Formula  System  Method  Kinetic energy of the SiF along the normal (at 114.57 fs) [eV]
F-Si(111) with one Si-F bond on each topmost Si atom  recoil ejection of SiF from the surface, 7.628 eV center-of-mass recoil of SiF along the outward normal, with its Si atom 1.61 Å below the highest atom and 3 Si-Si bonds to the substrate, cell area 1.15 nm², T = 0 K, one trajectory  r2SCAN molecular dynamics  0.96